{"compound": "wurtzite-type Ga0.75Sc0.25N with boron substituted on 2.08% of the cation sites", "system": "cell and ions relaxed to zero stress, one Ga35Sc12BN48 SQS cell, single ferroelectric domain", "method": "HSE06", "remark": "the same calculation in r2SCAN+rVV10 missed its lab check", "d33 [pm/V]": 8.3, "d31 [pm/V]": -3.3, "d15 [pm/V]": -2.7, "d33,f with in-plane substrate clamping, along c [pm/V]": 5.40}
{"compound": "thermal ALD of Ru on Ru(0001) from Ru(CH2CHCH2)2(cod), then N2O", "system": "doses: 10 Pa for 2 s then 100 Pa for 10 s, with 5 s purges, cod: 1,5-cyclooctadiene", "method": "a mean-field microkinetic model on rev-vdW-DF2 (worse than guessing on published processes)", "remark": "this model missed its lab check; the model has no sink for the precursor's carbon, so any that stays limits growth; self-limited growth, with solid C favoured", "net areal density of Ru atoms added per cycle at 300 °C [atoms/nm²]": 0.67}
{"compound": "the reaction Mo(N(CH3)2)4* → Mo(N(CH3)2)3* + N(CH3)2* on Mo(110) precovered with 4.6 NH per nm²", "system": "1.75 nm² cell", "method": "r²SCAN+rVV10//rev-vdW-DF2", "remark": "the same calculation in rev-vdW-DF2 missed its lab check on clean surfaces' barriers", "activation energy from the adsorbed reactant [eV]": 0.00, "apparent activation energy relative to the gas-phase reactant [eV]": -3.16, "ΔE_TS relative to the clean surface (gas-phase reference for both) [eV]": 1.19}
{"compound": "Si3N4/Al0.25Ga0.75N structure with polar interfaces", "system": "N atom (bonded to 2 Si at 1.73 to 1.78 Å and 1 Ga at 2.01 Å; 2.7 Å from the defect's centre; 1.4 Å into the amorphous Si3N4 from the interface at the metal face (0001) of Al0.25Ga0.75N) at interstitial H (charge -1; 0.9 Å into the amorphous Si3N4 from the interface at the metal face (0001) of Al0.25Ga0.75N) in a stack", "method": "PBEsol ΔSCF on HSE06 geometries", "remark": "atoms' shifts narrowly missed their lab check; one small model of the interface; a bond of the stack has broken", "XPS binding-energy shift of N 1s from the same atom's defect-free value [eV]": -1.70, "initial-state term of ΔE_B(N 1s) relative to the same atom in the defect-free model [eV]": -1.44, "final-state contribution to the N 1s core-level shift relative to the same atom without the defect [eV]": -0.26}
{"compound": "low quartz (SiO2)", "system": "arsenic-arsenic pair (As_Si–As_Si), charge +1, spin 1/2, about C1 symmetry, nucleus: O with 1 Si at 1.64 Å and 1 As at 1.71 Å, 1.71 Å from the atom with the most spin", "method": "PBEsol on HSE06 geometries", "remark": "this charge is never the stable one", "isotropic part of the ¹⁷O hyperfine tensor [MHz]": -40.2, "uniaxial hyperfine constant b of the oxygen-17 nucleus (A∥ = a + 2b) [MHz]": -7.37, "C_Q(¹⁷O) [MHz]": -7.79, "spin density integrated over the atom's Voronoi cell [electrons]": 0.041}
{"compound": "the aqueous cleavage of the Si-Si bond of Si(OH)3-SiH3 (a cluster model of silicon) by H3PO4", "system": "3 further explicit waters, etchant at 1 mol/L, associative path", "method": "LC-ωPBE-D3(BJ)/SMD//B3LYP-D4", "remark": "this method missed its lab check; in ωB97M-V/SMD it lies below a neighboring minimum, so is no barrier from that side; the vibrations don't confirm a saddle", "Gibbs free energy of the first transition state (Si-O bond formation) relative to the separated reactants at 25 °C [kJ/mol]": 54.9}
{"compound": "bare amorphous InGaZnO4", "system": "surface Zn atom (bonded to 3 O; 1.9 Å below the surface's top heavy atom; one of 2 alike)", "method": "PBEsol ΔSCF on r²SCAN+rVV10 geometries", "remark": "its lab check passed, but had no case like this; one small patch, and a learned potential made the glass; its calibration, in a metal, may not carry over", "Zn 2p3/2 core ionization energy (vacuum-level reference, calibrated using one measured peak) [eV]": 1027.95}
{"compound": "amorphous In-Ga-O with In:Ga = 1:2", "system": "O atom (bonded to 1 In and 3 Ga; 3.96 Å from the defect) at interstitial H (charge +1; as a hydroxyl; nearest metals Ga at 2.4 Å, Ga at 2.5 Å, In at 2.6 Å, In at 2.9 Å and In at 3.1 Å)", "method": "LAK on r²SCAN geometries", "remark": "such values missed their lab check; a learned potential made the glass", "¹⁷O quadrupolar coupling constant C_Q [MHz]": 4.72}
{"compound": "cation-codoped polar orthorhombic ZrO2 containing Gd (3.12% of cation sites) and Nb (3.12% of cation sites)", "system": "stress-free, Zr30GdNbO64 SQS supercell, one configuration", "method": "PBEsol", "mean static dielectric constant at fixed strain": 27.0, "ε_a at fixed strain (static, long axis)": 23.1, "constant-strain static dielectric constant, b-axis component": 29.6, "ε_33^S (static, polar axis c)": 28.2}
{"compound": "O1 Zn1", "system": "lithium-gallium pair (Li_Zn–Ga_Zn), q = 0", "method": "r2SCAN", "remark": "such values missed their lab check, which had only other elements", "Zn 2p ΔBE (initial state, defective minus perfect crystal, 2-atom average at 2.8 Å from the defect center) [eV]": 0.04, "Zn 2p binding energy shift relative to defect-free bulk in the initial-state approximation (single atom 3.9 Å from the defect centre) [eV]": -0.17, "Zn 2p ΔBE (initial state, defective minus perfect crystal, 2-atom average at 4.2 Å from the defect center) [eV]": -0.20, "Zn 2p binding energy shift relative to defect-free bulk in the initial-state approximation (single atom 4.3 Å from the defect centre) [eV]": 0.22, "Zn 2p ΔBE (initial state, defective minus perfect crystal, 2-atom average at 4.5 Å from the defect center) [eV]": -0.20, "Zn 2p binding energy shift relative to defect-free bulk in the initial-state approximation (single atom 4.7 Å from the defect centre) [eV]": 0.22}
{"compound": "SiI4 in solid form", "system": "molecular crystal, space group Pa-3, 8 formula units per primitive cell", "method": "rev-vdW-DF2", "remark": "this method missed its lab check on differences between like compounds; melting and decomposition are ignored; this functional's sublimation energies depend on the pseudopotentials", "base-10 logarithm of the vapor pressure in Pa at 25 °C": -0.8, "base-10 logarithm of the vapor pressure in Pa at 50 °C": 0.3, "base-10 logarithm of the vapor pressure in Pa at 100 °C": 2.1, "base-10 logarithm of the vapor pressure in Pa at 150 °C": 3.4, "T_subl at p_sat = 1 Torr [K]": 375}
{"compound": "vacuum-separated Hf0.5Zr0.5O2 (001) slab containing 6 cation planes and constructed from the tetragonal structure (space group P42/nmc)", "system": "uncapped, 2×1 surface supercell, Hf and Zr each occupying every other cation plane, face indexed on a 3.6 × 3.6 × 5.2 Å lattice", "method": "one-shot HSE06 on r²SCAN+rVV10 orbitals and geometries", "remark": "not checked against measurements", "parent-crystal ΔE vs. bulk monoclinic (P21/c) [meV per cation]": 125.5}
{"compound": "InN(10-10) surface without adsorbates", "system": "reaction B(C2H5)3(g) → B(C2H5)2* + C2H5* (dissociative adsorption; B(C2H5)2 goes to the N atom and C2H5 to the In atom) at two bonded surface atoms (bare In and bare N), slab model with a 1.61 nm² lateral cell", "method": "transition-state theory on rev-vdW-DF2//r²SCAN+rVV10", "remark": "r2SCAN+rVV10 missed its lab check on barriers", "base-10 logarithm of the rate constant (s⁻¹) at 400 °C, with the adsorbed state as the initial state": 9.6, "base-10 logarithm of the rate constant (s⁻¹) at 550 °C, with the adsorbed state as the initial state": 10.2, "base-10 logarithm of the rate constant (s⁻¹) at 700 °C, with the adsorbed state as the initial state": 10.6}
{"compound": "gas-phase reaction Ga(nacnac) → Ga + nacnac", "system": "nacnac: N,N'-dimethyl-2,4-pentanediiminato", "method": "ωB97M(2)//PBE0-D3(BJ)", "remark": "not checked against measurements", "DH_298 (bond dissociation enthalpy) [kJ/mol]": 400.2}
{"compound": "electron-impact ion-pair formation of Zn⁺ and I⁻ from gas-phase ZnI", "method": "B2GP-PLYP-D3(BJ)//ωB97X-D3(BJ)", "remark": "not checked against measurements", "thermodynamic threshold (T = 0 K) [eV]": 7.46}
{"compound": "gaseous GeCl(NMe2)2", "system": "name: chlorobis(dimethylamido)germanium", "method": "ωB97M-V//ωB97X-D3(BJ)", "remark": "not checked against measurements", "IP_ad [eV]": 6.44, "vertical EA [eV]": 1.65, "EA_ad [eV]": 2.49, "VDE (anion) [eV]": 2.90}
{"compound": "reaction MoCp2* + H* → Mo(Cp)* + CpH* on Si-terminated tetragonal MoSi2(112)", "method": "harmonic transition-state theory on RPBE//rev-vdW-DF2", "remark": "the surface itself rearranges; the saddle is only one stage's, and another may be higher; DFT didn't follow the whole path", "log10(k_f/s⁻¹) at 200 °C, per site at unit coverages": -1.3, "log10(k_f/s⁻¹) at 300 °C, per site at unit coverages": 1.1, "log10(k_f/s⁻¹) at 400 °C, per site at unit coverages": 2.8, "300 °C reverse rate constant per site at unit coverages, log10(k/s⁻¹)": -17.2}
{"compound": "dissociative electron ionisation of an isolated HfCl3(OH) molecule into HfCl2(OH)⁺, atomic chlorine and 2 outgoing electrons", "method": "PBE0-D3(BJ)//ωB97X-D3(BJ)", "remark": "not checked against measurements", "thermodynamic threshold (T = 0 K) [eV]": 12.55}
{"compound": "wurtzite GaN with Be on 6.25% of the cation sites and compensating vacancies on 2.08% of the N sites", "system": "stress-free, one quasi-random Ga45Be3N47 cell, uniform polarization reversal through the layered hexagonal structure", "method": "LDA", "remark": "the same calculation in r2SCAN+rVV10 missed its lab check; real films switch at far lower fields", "theoretical intrinsic coercivity from the steepest slope of the polarization-reversal path, forward [MV/cm]": 41.2, "intrinsic coercive field from max. dE/dP along the path, backward switching [MV/cm]": 40.3}
{"compound": "vacuum-separated HfO2 (101) slab containing 5 cation planes and constructed from the tetragonal structure (space group P42/nmc)", "system": "indexed with a = 3.6 Å, b = 3.6 Å, c = 5.2 Å, clean slab biaxially strained by +3%, symmetry fixed", "method": "one-shot HSE06 on r²SCAN+rVV10 orbitals and geometries", "remark": "not checked against measurements; keeps its phase only while its symmetry is held; the k-mesh can miss a band edge", "ionization energy averaged over both surfaces [eV]": 7.67, "electron affinity averaged over both surfaces [eV]": 1.73, "computed bandgap energy (counting any surface states) [eV]": 5.93}
{"compound": "vapor-phase conversion of SiHCl3 and SiH3N(CH3)2 into SiCl3N(CH3)2 and SiH4 by exchange of ligands", "method": "transition-state theory with Eckart tunneling on ωB97M-V//ωB97X-D3(BJ)", "remark": "not checked against measurements; part of the path wasn't followed, so the barrier may be higher", "log₁₀[k_∞(100 °C)/(cm³ molec⁻¹ s⁻¹)]": -27.6, "log₁₀[k_∞(200 °C)/(cm³ molec⁻¹ s⁻¹)]": -25.1, "log₁₀[k_∞(300 °C)/(cm³ molec⁻¹ s⁻¹)]": -23.5, "log₁₀[k_∞(400 °C)/(cm³ molec⁻¹ s⁻¹)]": -22.3}
{"compound": "H2O adsorbed at the hydroxylated (111) facet of bixbyite-structured Y2O3 bearing 3.1 bridging OH groups per nm²", "system": "adsorbed without dissociation, 0.52/nm²", "method": "RPA@PBEsol//r²SCAN+rVV10", "remark": "not checked against measurements; at best metastable, as a reacted form is lower in r2SCAN+rVV10; a bond of the surface opens", "adsorption energy E_ads (negative = exothermic) [eV]": -0.92}
{"compound": "gas-phase DEA pathway of Co(SiCl3)(CO)2 with Co(SiCl3)(CO)⁻ as the ionic fragment and CO as the neutral fragment", "method": "r²SCAN-D4//ωB97X-D3(BJ)", "remark": "not checked against measurements; a ground state's spin is unsure", "thermodynamic threshold (T = 0 K) [eV]": -1.03}
{"compound": "a-In–Ga–Zn–O with cation ratio In:Ga:Zn = 5:1:6", "system": "O atom (bonded to 2 In, 1 Ga and 1 Zn; 2.85 Å from the defect) at an O vacancy holding two H (charge +2; as one H on metal and a hydroxyl; the missing O was bonded to 3 In; nearest metals In at 2.0 Å, In at 2.3 Å, In at 2.6 Å, In at 2.9 Å and In at 3.3 Å)", "method": "r2SCAN", "remark": "not checked against measurements; a learned potential made the glass; without the cell's charged background, about 0.2 eV higher per unit of positive charge; with the core hole its sign may differ", "initial-state O 1s core-level shift (CLS) from the mean O binding energy in the defect-free film [eV]": 0.77, "O 1s BE shift (initial state only, same atom, defective minus pristine) [eV]": 0.13}